At the r2SCAN meta-GGA level, orthorhombic TiNiSi shows a formation energy of -0.87 eV/atom.
At the DFT (PBE) level, Co3PdSi4 (R3) shows a formation energy of -0.42 eV/atom.
According to revPBE, thortveitite-type Sc₂Ge₂O₇ (remark: doubtful: it includes the strain energy of another functional's geometry) has a formation energy of -2.31 eV/atom.
According to r2SCAN meta-GGA, LaSi₂TaO₈ (I4̄m2) has a formation energy of -3.08 eV/atom.
According to PBE+D3(BJ), In₃Al₂GaP₃As₃ (P31m) has a formation energy of -0.25 eV/atom.
At the DFT (PBE) level, LaYO₃ (P3m1) shows a formation energy of -3.44 eV/atom.
According to DFT (PBEsol), spinel Ge₃N₄ has a formation energy of -0.12 eV/atom. Experiment gives Ge3N4 (phase not stated) a formation enthalpy of -63 kJ/mol, or -0.0933 eV/atom.
According to DFT (PBE), CaCdF4 (P4/mmm) has a formation energy of -3.05 eV/atom.